First-principles data

CuCd2GaS4 in I-4 by PET-MAD-S 1.6 (machine-learned potential) (remark: without LO-TO splitting) -> highest optical phonon frequency at Γ 333 1/cm
ZnLaLuSiO6 in #146 by r2SCAN meta-GGA (remark: without LO-TO splitting) -> highest optical phonon frequency at Γ 752 1/cm
NbWMoC3 in #38 by DFT (PBEsol) (remark: without LO-TO splitting) -> highest optical phonon frequency at Γ 652 1/cm
KB3S5 in P1, -1.2% uniaxial strain along [010] by DFT (PBEsol) (remark: without LO-TO splitting) -> highest optical phonon frequency at Γ 964 1/cm
Ga5N2As2Sb in #160 by r2SCAN meta-GGA (remark: without LO-TO splitting) -> highest optical phonon frequency at Γ 625 1/cm
BiS2 in #12 by HSE06+D3(BJ) (remark: without LO-TO splitting) -> highest optical phonon frequency at Γ 529 1/cm
K2TlAsBr6 in #146, cell parameters taken from K2TlAsCl6 by r2SCAN meta-GGA (remark: without LO-TO splitting) -> highest optical phonon frequency at Γ 180 1/cm
ScSbSe3 in #11, +1% uniaxial deformation along [100] by rVV10 (remark: without LO-TO splitting) -> highest optical phonon frequency at Γ 246 1/cm